| Crystal | Space group | System | Functional | Result |
|---|---|---|---|---|
| Co3CdN | Pm-3m | - | DFT (r2SCAN) | density 9.02 g/cm³; energy above competing phases 77 meV/atom; cohesive energy 3.93 eV/atom; states at Fermi level 0.55 per eV per atom |
| RbZr<sub>4</sub>O<sub>2</sub>N<sub>3</sub> | #166 | - | DFT (r2SCAN) | volume 13.5 Å³ per atom |
| Li<sub>60</sub>AgNb<sub>11</sub>O<sub>60</sub> | #10 | gap: HSE06 | the Bethe-Salpeter equation (on r²SCAN's bands) | binding energy of the lowest singlet exciton by the Bethe-Salpeter equation 1.232 eV; height of the lowest singlet exciton above the lowest triplet 322.0 meV |
| Cs<sub>2</sub>WO(O<sub>2</sub>)F<sub>4</sub> | #36 | - | DD-r²SCANH with spin-orbit coupling | excess of the least direct gap over the band gap by DD-r2SCANH 0.00 eV |